Calculated properties

At the r2SCAN+rVV10 level, α″-Cd₃As₂ shows a density of 6.33 g/cm^3, an E_compound − E_competing phases of -34 meV/atom, a cohesive energy (E_coh) of 2.17 eV atom⁻¹ and a Fermi-level density of states of 0.00 per eV per atom. In the lab, Cd3As2 (P42/nmc) shows a density of 6.25 g/cm³ (D5_9).
According to DFT (r2SCAN), Nb₃Al (space group No. 63) has a density of 7.28 g/cm^3, a cohesive energy (E_coh) of 5.95 eV atom⁻¹ and a Fermi-level density of states of 0.486 per eV per atom. Experimentally, Nb3Al (Pm-3n) has a density of 7.29 g/cm³.